First-principles data

* Mg on In's site with added H near the interface of amorphous Al2O3 on bixbyite In2O3(001), 3.8 Å into the bixbyite In2O3 from interface 1: DFT (r2SCAN) (remark: one site in one model; not checked against measurements) passivation reaction energy (negative if exothermic) exchanging atoms with H2 molecules (Fermi level at mid-gap of bixbyite In2O3) -1.76 eV
* an isolated pair of neutral Ag atoms, lowest electronic state found, relative to the separate atoms: scalar-relativistic Hartree-Fock (remark: not checked against measurements) interaction energy (0.35 Å apart) 8624.6 eV, interaction energy (0.4 Å apart) 5927.6 eV, interaction energy (0.45 Å apart) 4263.8 eV, interaction energy (0.5 Å apart) 3165.1 eV, interaction energy (0.6 Å apart) 1809.8 eV, interaction energy (0.7 Å apart) 1032.2 eV
* an extra Sn atom in amorphous TiSi, relaxed from the largest voids, mean over sites: RPBE on r2SCAN geometries (remark: not checked against measurements; a learned potential made the glass) solution energy (against bulk Sn) 1.31 eV
* diamond-cubic Ge, N(Ge) center, μ_tot(q = +1) = 0 μB, μ_tot(q = 0) = 1 μB: DD-r2SCAN (remark: such values missed their lab check) vertical emission energy if radiative (electron capture at charge +1) 0.46 eV, vertical photoionization energy (electron release from charge 0) 0.52 eV, vertical emission energy if radiative (hole capture at charge 0) 0.18 eV, vertical photoionization energy (hole release from charge +1) 0.24 eV
* the reaction PhEt* + O* → cyclo[C(CHCH3)CHCHCHCHCH]* + OH* on Mo(321), PhEt: ethylbenzene: optB88-vdW//rev-vdW-DF2 (remark: the same calculation in rev-vdW-DF2 missed its lab check) activation barrier from the separately adsorbed reactants 1.16 eV
* an isolated pair of neutral H and Rb atoms, lowest electronic state found, head-on collision, by centre-of-mass energy: scalar-relativistic CCSD(T) (remark: not checked against measurements) distance of closest approach (at 3000 eV) 0.0918 Å
* gaseous FeI(CO)⁻, triplet, anion of: carbonyliodoiron: ωB97X-D3(BJ) Hirshfeld charge on the Fe atom -0.13 e, Hirshfeld charge on the I atom -0.46 e, Hirshfeld charge on the carbonyl ligand -0.41 e, Hirshfeld spin population on the Fe atom 2.48, Hirshfeld spin population on the I atom 0.02, Hirshfeld spin population on the carbonyl ligand -0.50
* the aqueous equilibrium [Ru(H2O)6]³⁺ + C2H2N3⁻ ⇌ [Ru(C2H3N3)(OH)(H2O)4]²⁺ + H2O, ligand, in any protonation state: 1,2,4-triazole: r2SCAN-D4/SMD//B3LYP-D4 with 12 explicit outer waters (remark: the same calculation in ωB97M-V/SMD missed its lab check; the method's mean absolute error on like measurements is 1.9 log units) log10 of the binding constant at 25 °C 19.6
* MFM capacitor at 0 V (ferroelectric: tetragonal P4mm PbTiO3 (001), both electrodes: Pt (001)), thickness 17 cation planes, terminated by TiO2, in-plane biaxial strain -3%, face-centered cubic platinum strained to match the ferroelectric, abrupt junctions, single-domain state: PBEsol on r2SCAN+rVV10 geometries (remark: not checked against measurements) out-of-plane electric field in the film (negative if it opposes the polarization) 0.6 MV/cm
* β-Ga2O3 (C2/m) with Zr on 2.5% of the Ga sites (9.5×10²⁰ cm⁻³), periodic array of neutral dopants, site beside 6 O, at the undoped r2SCAN lattice, no spin-orbit coupling: LAK on r2SCAN geometries (remark: not checked against measurements) Fermi level above the conduction band edge (undoped host with as many electrons in rigid bands) 1.024 eV, density of states at the Fermi level (undoped host with as many electrons in rigid bands) 1.7e+21 per eV per cm³
* cubic Fe (Im-3m), tensile loading in the [100] direction, uniaxial stress state: DFT (PBEsol) strain energy (at 1% tensile strain) 0.7 meV/atom, strain energy (at 2.5% tensile strain) 4.2 meV/atom, strain energy (at 5% tensile strain) 15.2 meV/atom, strain energy (at 7.5% tensile strain) 31.0 meV/atom, strain energy (at 10% tensile strain) 49.9 meV/atom, strain energy (at 12.5% tensile strain) 71.2 meV/atom
* a-Ta2O5, reaction Ta-O + H2O → Ta-OH + H-O of one molecule with one Ta-O bond, at the top of the reaction barrier for one typical 2.07 Å bond, first shell of the attacked Ta: 6 O, of the leaving O: 3 Ta at 106° and 106° to the bond: r2SCAN+rVV10 (remark: a learned potential made the glass; other bonds change too; the attacked bond doesn't fully break) Bader charge of the attacked Ta 2.94 e, Bader charge of the leaving O -1.29 e, Bader charge of the molecule's O -1.30 e, Bader charge of the transferred H 0.64 e
* dissociation of adsorbed CH2CHCHC into adsorbed CHCHCHC and H on Rh(111): r2SCAN+rVV10//rev-vdW-DF2 (remark: the same calculation in rev-vdW-DF2 missed its lab check; the slab's lower magnetic state isn't used) activation barrier from the adsorbed reactant 0.59 eV
* Ru(0001) with 4.0 F per nm² on its terrace, etch step *RuF5 + *F → RuF6(g) (the Ru is an adatom, and takes F from the terrace), 1.01 nm² cell: r2SCAN+rVV10 (remark: not checked against measurements; the open-shell product is less sure) reaction energy (to the separated products) 6.40 eV, desorption energy of the gaseous product (from its lowest adsorbed form found) 5.15 eV
* wurtzite-type AlN with boron substituted on 4.17% of the cation sites, (0001)-oriented film at +3% epitaxial strain, biaxial, one Al46B2N48 special quasirandom structure, uniform switching through the hexagonal layered (h-BN-type) phase: r2SCAN+rVV10 (remark: not checked against measurements) switching barrier 232.9 meV per formula unit, energy of the reversed state relative to the start, with the dopants left in place 0.0 meV per formula unit
* polar orthorhombic (Pca21) Hf0.5Zr0.5O2 with Gd on 12.5% of the cation sites and Ta on 12.5% of the cation sites, stress-free, one quasi-random Hf12Zr12Gd4Ta4O64 cell, uniform polarization reversal through the tetragonal structure: r2SCAN+rVV10 (remark: 4f levels left out) volume per cation site (at the transition state) 34.32 Å³, computed band gap (at the transition state) 4.30 eV
* gas-phase reaction SnH3(OH) → SnH2 + H2O: r2SCAN-D4//PBE0-D3(BJ) (remark: not checked against measurements) reaction enthalpy at 298 K 101.9 kJ/mol
* α-cristobalite SiO2(101) with 4.9 Q³ silanols/nm², C atom (in C12H34N4Zr; bonded to 3 H and C; C-C 1.52 Å) of reacted Zr(NEtMe)4 (turned into C12H34N4Zr (with H2 from the slab, on O)), adsorption density 0.61 nm⁻²: HSE06 ΔSCF on r2SCAN+rVV10 geometries (remark: its lab check passed, but had no case like this; other products may be lower) core-level C 1s binding energy (from the vacuum level of the adsorbate-free surface, calibrated to one measured line) 290.67 eV
* gaseous SiF3(OAc), name: (acetato)trifluorosilane: binary-encounter-Bethe (BEB) theory on Hartree-Fock orbitals with an ωB97M-V threshold (remark: not checked against measurements) electron-impact ionization rate coefficient (Maxwellian electrons, kT = 2 eV) 4.7e-17 m³/s, electron-impact ionization rate coefficient (Maxwellian electrons, kT = 3 eV) 5.8e-16 m³/s, electron-impact ionization rate coefficient (Maxwellian electrons, kT = 5 eV) 5.9e-15 m³/s, electron-impact ionization rate coefficient (Maxwellian electrons, kT = 10 eV) 4.6e-14 m³/s
* bare monoclinic HfO2(-111), ordered monolayer of the carboxylic acid C3H6O2 (R-COOH → RCOO* + H*, R = ethyl, H* on a surface anion), 4.58 molecules per nm², 2 per cell: optB88-vdW on rev-vdW-DF2 geometries (remark: not checked against measurements) reaction energy per molecule (from the uncoated surface and the gas, negative if favourable) -2.31 eV
* a-MgAl2O4, reaction Al-O + H2O → Al-OH + H-O of one molecule with one Al-O bond, local geometry of one site picked for a low-energy final state: 1.75 Å bond from the attacked Al (4 O ligands) to the leaving O (bound to 2 Al and 1 Mg, angles to the bond 96° and 132°): PBE0-D3(BJ) on r2SCAN+rVV10 geometries (remark: a learned potential made the glass) computed gap of the cell at Γ (before the molecule comes) 6.06 eV
* amorphous ternary oxide containing indium and zinc in a mole ratio of 1 to 1, O atom (bonded to 2 In and 2 Zn; 3.22 Å from the defect) at an O vacancy (charge 0; the missing O was bonded to 1 In and 3 Zn; nearest metals Zn at 1.5 Å, Zn at 1.7 Å, Zn at 1.7 Å, Zn at 2.7 Å and In at 3.0 Å): HSE06 on r2SCAN geometries (remark: such values missed their lab check; a learned potential made the glass; it may ionize in a larger cell; includes a lasting rearrangement of the glass) quadrupole coupling C_Q of ¹⁷O 2.48 MHz
* gaseous CuCp(OH), name: (cyclopentadienyl)(hydroxo)copper: r2SCAN-D4//ωB97X-D3(BJ) (remark: not checked against measurements) vertical ionization energy 8.01 eV, adiabatic ionization energy 7.81 eV
* Ir(211): H2* → 2 H*: optB88-vdW//rev-vdW-DF2 (remark: the same calculation in rev-vdW-DF2 missed its lab check; it probably has a faster way to split; the saddle is mainly another motion than the bond's breaking) activation barrier from the adsorbed reactant 0.12 eV, energy of the transition state relative to the gas-phase reactant 0.04 eV